{"formula": "scheelite-type VYO4", "case": "neutral vanadium antisite on the Y site, 24-atom cell, from the pure elements", "xc": "DFT (r2SCAN)", "energy of formation [eV]": 5.60}
{"formula": "Na6S2O9", "sg": "I4/mmm", "case": "neutral missing O atom (6-fold site), 34-atom cell, from the pure elements", "xc": "MS-B86bl", "remark": "doubtful: it includes the strain energy of another functional's geometry", "energy of formation [eV]": 5.02}